Calculated properties

hydroxylated monoclinic HfO2(001), with 7.6 bridging OH per nm², Xe atom (bonded to 2 F) of intact adsorbed XeF2, coverage 0.95 per nm² | r2SCAN+rVV10 (remark: at best metastable, as a reacted form is lower) | shortest Xe–F bond length 1.97 Å | maximum bond distance r_max(Xe–F) 2.08 Å | height above the topmost non-hydrogen atom of the adsorbate-free surface 2.3 Å